Calculated properties

Compound; Symmetry; System; Theory; Energy of formation [eV/atom]; measured
Ta₁₅CrC₁₆; Im3̄m; -; r2SCAN; -0.64; -
PtSbTe; P213; no spin; r2SCAN+rVV10; -0.43; -
Ti₄C; P2₁/m; -; r2SCAN; -0.37; -
Mg2SiO4; I4/mmm; -; r2SCAN; -2.69; Mg2SiO4 (forsterite, Pnma): formation enthalpy = -2173 kJ/mol (298.15 K)
HfTiSbSe6; P2/m; -; r2SCAN+rVV10; -1.00; -
Cu₃FeO₃; Amm2; -; r2SCAN+U; -0.82; -
Ru₃Ge; Pnma; -; r2SCAN; 0.09; -
CoGaGe₂; P4/nmm; -; r2SCAN; 0.00; -
dichromium triselenide; Pbcn; -; r2SCAN+rVV10; -0.79; Cr2Se3 (γ): formation enthalpy = -246.7 kJ/mol (298 K)
LaNdMn4GeSi3; Amm2; -; r2SCAN; -0.63; -
Ti₁₀Cr₂Mn₅C₂; I4/mmm; -; r2SCAN; -0.26; -
copper oxyselenite; P1̄; -; r2SCAN+rVV10; -0.79; -
SrHoCuFeO₅; P4mm; -; r2SCAN+U; -2.51; -
SbAsSe4; P21; -; r2SCAN+rVV10; -0.17; -
SrRhAl; I4/mmm; -; r2SCAN; -0.74; -
O3-NaRhO₂; -; -; r2SCAN; -1.35; -
CaAg₂WS₄; P1̄; -; r2SCAN; -0.96; -
HgReCl₆; C2; -; r2SCAN+rVV10; -0.89; -
NiGaS2; I212121; -; r2SCAN+rVV10; -0.62; -
GeIr2O5; Pmc21; -; r2SCAN; -0.93; -
(O₂)₆Al₁₂(F₂)F₄₆; P1̄; -; r2SCAN+rVV10; -2.63; -
Ba₃Pb₂(BO₃)₃Cl; C222₁; -; r2SCAN; -2.60; -
BaLaCoGa₆; F4̄3m; -; r2SCAN; -0.38; -
Mn₃S₄; C2/m; -; r2SCAN+rVV10; -0.86; -